Calculated properties

Calculations on the gas-phase dissociative ionization e⁻ + AlH(NMe3) → AlH + NMe3⁺ + 2 e⁻ with ωB97M-V//ωB97X-D3(BJ) (remark: not checked against measurements) yield a thermochemical threshold E_th(0 K) of 8.40 eV. With RPBE//rev-vdW-DF2, we obtain for the cleavage of the Ni–CH3C(O)CHC(CH2)O bond in Ni(CH3C(O)CHC(CH2)O)(acac)* to form Ni(acac)* and CH3C(O)CHC(CH2)O* on Ni/Si-terminated NiSi(111) (acac: acetylacetonate) (remark: close to its periodic image, so may depend on the cell's size; the surface itself rearranges; the barrier may be too low, as DFT didn't follow the whole path) an E_a from the adsorbed reactant of 0.44 eV. Calculations on a Ta-on-Zr substitution in ZrO2 [Pca2_1, #29] with DD-RSH-CAM (remark: this method missed its lab check on levels) yield a free-to-bound emission linewidth at 300 K (hole capture in charge state 0) of 0.71 eV. With rev-vdW-DF2, we obtain for the band of the antisymmetric Mo-Cl stretch of Cl bonded to Mo (mixed with the skeletal bend at Mo bonded to four Cl and two O; skeletal bend at Si bonded to four O; 2 modes per cell) at the reacting site before the step O-H* + O-MoCl4* → (O)2MoCl3* + HCl (earlier: MoCl5 binds at O-H and loses Cl as HCl) on amorphous SiO2 with a surface OH density of 4.1 nm⁻² (1.5 nm² surface cell) (remark: such values missed their lab check in r2SCAN+rVV10; one small patch, and a learned potential made the glass; less sure, as it couples to atoms that were held) an intensity-weighted harmonic frequency ΣI_iω_i/ΣI_i of 328 cm-1. Calculations on the aqueous cleavage of the Si-N bond of Si(OH)3-N(SiH3)2 (a cluster model of silicon nitride) by OH⁻ (3 further explicit waters, etchant at 1 mol/L, an alternative to the lowest path found, associative path) with DLPNO-CCSD(T)/CBS//B3LYP-D4 plus ωB97M-V/SMD solvation (remark: this method missed its lab check; ωB97M-V's Si-N barriers are far below those from measured etch rates) yield a ΔG‡(25 °C, largest rise from reactants or any earlier minimum) of 85.0 kJ mol⁻¹. With HSE06 on r2SCAN geometries, we obtain for an O atom (bonded to 2 In, 1 Ga and 1 Zn; 3.45 Å from the defect) at an O vacancy (charge 0; the missing O was bonded to 2 In and 2 Zn; nearest metals In at 2.0 Å, In at 2.2 Å, Zn at 2.6 Å, Zn at 3.1 Å and In at 3.7 Å) in amorphous phase of In-Ga-Zn-O with 2:1:2 cation stoichiometry (remark: such values missed their lab check; a learned potential made the glass; it may ionize in a larger cell) a ¹⁷O quadrupolar coupling constant C_Q of -0.80 MHz. With PBEsol (partly with r2SCAN force constants) + T-matrix and Boltzmann transport, we obtain for Ga on Al's site in wurtzite AlN [P63mc] (neutral, averaged over directions) (remark: the same calculation in r2SCAN missed its lab check) a lattice thermal conductivity (LTC) with 1 × 10^17 defects/cm^3 at T = 300 K of 312 W/m-K, a lattice thermal conductivity (LTC) with 1 × 10^18 defects/cm^3 at T = 300 K of 308 W/m-K, a lattice thermal conductivity at 300 K for a defect concentration of 1 × 10¹⁹ cm⁻³ of 274 W/m-K, a lattice contribution to the thermal conductivity at 300 K with 1 × 10²⁰ defects per cm³ of 168 W/m-K and a lattice part of the thermal conductivity at 300 K with 1 × 10²¹ defects per cm³ of 64.6 W/m-K. With DD-PBE0 on HSE06 geometries, we obtain for an Y vacancy in cubic Y2O3 [Ia-3, #206] (charge +2, spin 3/2, on the Y site with 6 O at a mean 2.28 Å, about C2 symmetry, nucleus: Y with 6 O at 2.22 to 2.32 Å, 2.29 Å from the atom with the most spin, mean of 2 alike) (remark: the state is in doubt; the ground state is unsure) a N↑ − N↓ in the atom's Voronoi cell of -0.008 electrons. Calculations on an O atom (neighbours Ga at 1.85 Å (which has 4 O), Zn at 1.90 Å (5 O), Zn at 1.92 Å (3 O); 2.61 Å from the defect) at an O vacancy holding two H (charge +1; as two H on metals; the missing O was bonded to 1 Ga and 2 Zn; nearest metals Zn at 1.8 Å, Ga at 2.2 Å, Zn at 2.5 Å, Zn at 3.3 Å and Ga at 3.7 Å) in amorphous InGaZnO4 of low density (5.53 g/cm³) with LAK on r2SCAN geometries (remark: a learned potential made the glass; the structure isn't a minimum in HSE06; this form is never the stable one in HSE06) yield a s-channel spin population in the atom's projector augmented-wave sphere of 0.003 electrons and a p-orbital spin population in the atom's PAW sphere of 0.126 electrons. With DFT-r2SCAN, we obtain for an Ar interstitial in wurtzite GaN a nearest-neighbour distance d_NN of Ar (neighbour: Ga), charge +2 of 2.28 Å, a nearest-neighbour distance d_NN of Ar (neighbour: N), charge +1 of 2.15 Å and a nearest-neighbour distance d_NN of Ar (neighbour: Ga), charge 0 of 2.13 Å. Calculations on one CO molecule in amorphous SiO2 with one OH group to six Si (modelled as Si36O75H6) (at one cell's bottleneck, centred 2.33 Å from the nearest atom of the undisturbed glass, closest contact C to O 2.58 Å) with transition-state theory on r2SCAN+rVV10 (remark: not checked against measurements; the glass is a bond-switching model; what the saddle joins is unconfirmed; uncertain by an order of magnitude or more; a real film may be far more permeable) yield a base-10 logarithm of the gas permeability of that cell in mol/(m·s·Pa) at 25 °C in the dilute limit of -21.2, a base-10 logarithm of the gas permeability of that cell in mol/(m·s·Pa) at 200 °C in the dilute limit of -19.0 and a base-10 logarithm of the gas permeability of that cell in mol/(m·s·Pa) at 400 °C in the dilute limit of -17.8. With PBEsol + Landauer transport, we obtain for H at the (11-23)[1-100] symmetric tilt grain boundary in hcp Ru (interstitial, 1.21 solute atoms per nm²) (remark: the same calculation in r2SCAN missed its lab check on pure metals' clean boundaries; may not be converged) a ΔRA relative to the clean boundary of -0.006 fΩ m², a RA product of 0.641 fΩ m², an average probability of electron reflection of 52.6 % and a Landauer conductance per unit cross-sectional area of 0.8200 ×10¹⁵ S/m².